When B12 C2 Li1 Na1 (Pm, monoclinic) is calculated with HSE06 hybrid DFT (remark: doubtful: it includes the strain energy of another functional's geometry), the energy of mixing ΔE_mix (reference states: LiB₆C and NaB₆C, both in space group Amm2) is 0.665 meV per atom.